First-principles data

Formula	System	Method	Remark	Result
gaseous PH2(SH)⁻	doublet, anion of: (sulfanyl)phosphine	ωB97X-D3(BJ)	-	q_Hirshfeld(P) -0.31 e; Hirshfeld charge q per single-atom H ligand on the central P -0.05 e; Hirshfeld charge on the SH ligand -0.59 e; net Hirshfeld spin population at the P site 0.62; unpaired spin population on each terminal H of the central P from Hirshfeld analysis 0.02; Hirshfeld spin population on the sulfanyl ligand 0.34
gaseous PH2(SiH3)	name: (silyl)phosphine	ωB97X-D3(BJ)	-	q_Hirshfeld(P) -0.04 e; Hirshfeld charge q per single-atom H ligand on the central P 0.01 e; Hirshfeld charge of the silyl group 0.03 e
gaseous P(tBu)Cl2⁺	doublet, cation of: (tert-butyl)dichlorophosphine	ωB97X-D3(BJ)	-	q_Hirshfeld(P) 0.43 e; net charge on the tert-butyl ligand from Hirshfeld population analysis 0.31 e; Hirshfeld charge on each Cl atom 0.13 e; net Hirshfeld spin population at the P site 0.58; Hirshfeld spin population on the tert-butyl ligand 0.15; Hirshfeld spin population ρ_spin of each Cl 0.14
gaseous PH(NMe2)⁻	singlet, anion of: (dimethylamido)hydridophosphorus	ωB97X-D3(BJ)	-	q_Hirshfeld(P) -0.49 e; Hirshfeld charge q of the H atom bonded only to the central P -0.10 e; Hirshfeld charge of the dimethylamido group -0.41 e
gaseous PFBr2	name: dibromofluorophosphine	ωB97X-D3(BJ)	-	q_Hirshfeld(P) 0.26 e; q_Hirshfeld(F) -0.12 e; Hirshfeld charge on each Br atom -0.07 e
gaseous P(OEt)2⁺	singlet, cation of: diethoxophosphorus	ωB97X-D3(BJ)	-	q_Hirshfeld(P) 0.61 e; least positive Hirshfeld charge on one ethoxo ligand 0.19 e; most positive Hirshfeld charge on one ethoxo ligand 0.20 e
gaseous POBr⁺	doublet, cation of: bromooxophosphorus	ωB97X-D3(BJ)	-	q_Hirshfeld(P) 0.73 e; q_Hirshfeld(O) -0.10 e; q_Hirshfeld(Br) 0.38 e; net Hirshfeld spin population at the P site 0.43; net Hirshfeld spin population at the O site 0.27; net Hirshfeld spin population at the Br site 0.30
gaseous PCl2(NEt2)⁺	doublet, cation of: dichloro(diethylamino)phosphine	ωB97X-D3(BJ)	the ion is at best metastable	q_Hirshfeld(P) 0.40 e; Hirshfeld charge on each Cl atom 0.09 e; NEt2 ligand charge (Hirshfeld) 0.42 e; net Hirshfeld spin population at the P site 0.38; Hirshfeld spin population ρ_spin of each Cl 0.10; spin population on the NEt₂ group from Hirshfeld partitioning 0.41
gaseous P(NH2)2	name: diamidophosphorus	ωB97X-D3(BJ)	-	q_Hirshfeld(P) 0.07 e; partial charge carried by each NH₂ moiety in the Hirshfeld scheme -0.04 e; net Hirshfeld spin population at the P site 0.74; Hirshfeld spin on each NH2 group 0.13
gaseous PF5⁻	doublet, anion of: phosphorus pentafluoride	ωB97X-D3(BJ)	-	q_Hirshfeld(P) 0.25 e; minimum Hirshfeld atomic charge q(F) -0.26 e; max. Hirshfeld charge on one F atom -0.21 e; net Hirshfeld spin population at the P site 0.61; min. Hirshfeld spin on one F atom 0.00; highest fluorine atomic spin population (Hirshfeld) 0.10
gaseous PO(OH)2⁻	singlet, anion of: dihydroxooxophosphorus	ωB97X-D3(BJ)	-	q_Hirshfeld(P) 0.05 e; Hirshfeld charge q of the O atom bonded only to the central P -0.56 e; partial charge per OH ligand by Hirshfeld partitioning -0.25 e
gaseous P(O)H⁺	doublet, cation of: hydridooxophosphorus	ωB97X-D3(BJ)	-	q_Hirshfeld(P) 0.87 e; q_Hirshfeld(O) -0.04 e; q_Hirshfeld(H) 0.17 e; net Hirshfeld spin population at the P site 0.39; net Hirshfeld spin population at the O site 0.41; net Hirshfeld spin population at the H site 0.20
gaseous PF2Br⁻	doublet, anion of: bromodifluorophosphine	ωB97X-D3(BJ)	-	q_Hirshfeld(P) 0.11 e; minimum Hirshfeld atomic charge q(F) -0.25 e; max. Hirshfeld charge on one F atom -0.18 e; q_Hirshfeld(Br) -0.69 e; net Hirshfeld spin population at the P site 0.81; min. Hirshfeld spin on one F atom 0.07
gaseous PMe2(NCO)⁻	doublet, in loosely held pieces, anion of: (isocyanato)dimethylphosphine	ωB97X-D3(BJ)	the ion is at best metastable	q_Hirshfeld(P) -0.01 e; net Hirshfeld spin population at the P site 0.81
gaseous P(OEt)	name: ethoxophosphorus	ωB97X-D3(BJ)	-	q_Hirshfeld(P) 0.06 e; Hirshfeld charge of the OEt ligand -0.06 e; net Hirshfeld spin population at the P site 1.72; Hirshfeld (stockholder) spin population on the OCH₂CH₃ ligand 0.28
gaseous PH2I	name: iodophosphine	ωB97X-D3(BJ)	-	q_Hirshfeld(P) 0.07 e; Hirshfeld charge on each H atom 0.00 e; q_Hirshfeld(I) -0.07 e